DFT results

Task: estimate the r2SCAN ΔSCF on r2SCAN+rVV10 geometries result for a Ge atom (bonded to 4 H) of intact adsorbed GeH4 on pristine β-Si₃N₄(0001) (surface concentration Γ = 0.67 nm⁻²) (remark: not checked against measurements; the surface is metastable, as it has a lower form; a 3p hole stands in for the 3d one; at best metastable, as a reacted form is lower).
Answer: core-level Ge 3d5/2 binding-energy shift (relative to Ge bonded to 4 H in gaseous GeH4) -0.27 eV, initial-state part of the Ge 3d5/2 shift (relative to Ge bonded to 4 H in gaseous GeH4) 1.65 eV and final-state (screening) part of the Ge 3d5/2 shift (relative to Ge bonded to 4 H in gaseous GeH4) -1.92 eV